Calculated properties

crystal & system & theory & remark & TS distance between the H and N atoms that become bonded [Å] & TS distance between the Mn and O atoms that become bonded [Å] & R(O-H) in the transition-state geometry, bond broken [Å] & TS bond length of the shorter of the two Mn–N bonds that are cleaved [Å] & R(Mn-N) in the transition-state geometry, longer of the two bonds broken [Å] & lower bound on the magnitude of the imaginary frequency at the transition state [1/cm] \\
\hline
hydroxyl-covered α-Al2O3(0001) surface bearing 15.3 bridging OH groups nm⁻² & reaction O-H* + Mn(iPr-amd)2 → O-Mn(iPr-amd)* + HiPr-amd (first ligand exchange; iPr-amd = N,N'-diisopropylacetamidinato), in-plane supercell area 1.37 nm² & r2SCAN+rVV10 & crowded by its periodic images & 1.22 & 2.18 & 1.33 & 2.17 & 2.82 & 737 \\